4H-SiC in P63mc, Bi migration by the vacancy mechanism, path: the lowest for long-range travel within one plane, on Si's site, paired with a vacancy of Si, charge +1 / DFT-HSE06 (remark: a rival form or path lies close; the supercell may bias an open shell's anisotropy; not checked against measurements) / lowest principal value of the elastic dipole difference, saddle point minus orientation-averaged ground state (positive = expansive): 7.4 eV / intermediate principal value of the saddle-point elastic dipole tensor relative to the orientation-averaged ground state (positive = expansive): 9.1 eV / ΔP_max, largest principal elastic dipole of the transition state after subtracting the orientation-averaged ground-state dipole (positive for dilatation of the crystal): 34.4 eV